Task: estimate the HSE06 hybrid DFT result for gallium monoxide (GaO) in Immm, No. 71 (ε_biax = +4.5% in the (001) plane).
Answer: calculated Eg 2.43 eV

Task: estimate the PBEsol+SOC result for NiSnF6 in R-3 (at 2.5 GPa).
Answer: calculated Eg 1.31 eV

Q: What does GW (G₀W₀@r2SCAN) give for ScGa2AlN4 in Cmmm, No. 65 (ε_biax = +2% in the (010) plane)?
A: The calculated Eg is 1.43 eV.

Task: estimate the DFT-LDA result for BiAlO3 in R-3, No. 148 (remark: doubtful: it relaxed to a cell whose proportions differ from the given one's by over 8%).
Answer: calculated Eg 2.82 eV

Q: What does HSE06 hybrid DFT give for Mg6NPBi2 in Fm-3m, No. 225?
A: The calculated Eg is 0.99 eV.

Q: What does mBEEF give for Ta2Se3 in P21/m (+2.4% biaxial strain in the (100) plane, other dimensions held)?
A: The calculated Eg is 0.00 eV.

Q: What does HSE06 hybrid DFT give for Cu5Sn in R32?
A: The calculated Eg is 0.00 eV.
When Cu5Sn (phase not stated) is measured, the band gap is 0 eV (metallic, no gap).

Q: What does HSE06 hybrid DFT give for double perovskite Ba2ScNbO6?
A: The calculated Eg is 4.28 eV.